Task: estimate the DFT (PBEsol) result for SnZnSSe (No. 160).
Answer: frequency of the lowest Γ-point optical mode (negative values denote imaginary frequencies) 32.80 cm-1

Task: estimate the MACE-MPA-0 (machine-learned potential) result for B2 ScRu (Pm-3m) (-2.4% uniaxial strain along [001]).
Answer: frequency of the lowest Γ-point optical mode (negative values denote imaginary frequencies) 158.6 cm-1

Task: estimate the DFT (PBEsol) result for ThGeS (I4/mmm).
Answer: frequency of the lowest Γ-point optical mode (negative values denote imaginary frequencies) 72.68 cm-1

Task: estimate the DFT (PBE) result for La3Al (Pm-3m) (on the lattice of La3In).
Answer: frequency of the lowest Γ-point optical mode (negative values denote imaginary frequencies) 37.56 cm-1

Q: What does DFT (PBE) give for GeCP2H5I3 (No. 38)?
A: The frequency of the lowest Γ-point optical mode (negative values denote imaginary frequencies) is -745.2 cm-1.

Q: What does DFT (PBEsol) give for wurtzite CdSe (P63mc) (+2% uniaxial strain along [0001], other dimensions held)?
A: The frequency of the lowest Γ-point optical mode (negative values denote imaginary frequencies) is 35.57 cm-1.

Q: What does DFT-LDA give for alpha-Ta2C (No. 164)?
A: The frequency of the lowest Γ-point optical mode (negative values denote imaginary frequencies) is 131.4 cm-1.

Q: What does rigid-ion Morse (force field) give for SiGeO4 (I41md) (+2% uniaxial strain along [001], other dimensions held)?
A: The frequency of the lowest Γ-point optical mode (negative values denote imaginary frequencies) is 165.4 cm-1.

Task: estimate the PET-MAD-S 1.6 (machine-learned potential) result for zirconium niobium molybdenum nitride (Zr3NbMo2N6) (No. 8).
Answer: frequency of the lowest Γ-point optical mode (negative values denote imaginary frequencies) 125.3 cm-1

Q: What does PBE+D3 give for wurtzite InN (+1% biaxial strain in the (0001) plane)?
A: The frequency of the lowest Γ-point optical mode (negative values denote imaginary frequencies) is 83.77 cm-1.

Task: estimate the PET-OMAD-S (machine-learned potential) result for indium gallium aluminum phosphide (InGaAl2P4) (No. 160) (-3% biaxial strain in the (0001) plane, other dimensions held).
Answer: frequency of the lowest Γ-point optical mode (negative values denote imaginary frequencies) 44.36 cm-1

Task: estimate the DFT (PBEsol) result for scandium aluminum nitride (ScAlN2) (No. 12) (+3% biaxial strain in the (001) plane).
Answer: frequency of the lowest Γ-point optical mode (negative values denote imaginary frequencies) 94.27 cm-1, average high-frequency dielectric constant 8.211 and polarization-averaged long-wavelength refractive index 2.866